Calculated properties

compound	case	theory	remark	relative Gibbs energy of the third transition state (hydrogen transfer, 25 °C, separated reactants = 0) [kJ mol⁻¹]
H₃O⁺-assisted hydrolysis of SiF₃–OSi(OH)₂F (a cluster mimicking SiO₂) at the Si–O bond in water	1 M etchant, 3 more waters treated explicitly, associative channel	PBE0-D3(BJ)/SMD//B3LYP-D4	this method missed its lab check; in ωB97M-V/SMD it lies below a neighboring minimum, so is no barrier from that side; probably too high, as the hydronium must stay beside the bond	62.2